Formula, System, Method, Remark, E_des(etch product) [eV]
(100) surface of β-ZrF4 with one ZrF4 unit added, "reaction Zr(OH)* + 3 F* → ZrF3(OH)(g) at the added Zr atom (originally bonded to 6 F), surface unit cell of 1.54 nm²", ωB97M-V//r2SCAN+rVV10, not checked against measurements, 2.30
"fluorinated monoclinic ZrO2(-111), with 18.0 F per nm²", "reaction Zr(NMe2)* + 3 F* → Zr vacancy + ZrF3(NMe2)(g) at a top Zr atom (originally bonded to 6 F; already out on the surface, 6.4 Å from its lattice site), in a rebuilt form of the surface, 1.33 nm² cell", r2SCAN+rVV10, "not checked against measurements; includes a rearrangement of the surface; the surface has many rebuilt forms, and lower ones may exist; the surface is metastable, as it has a lower form", 2.94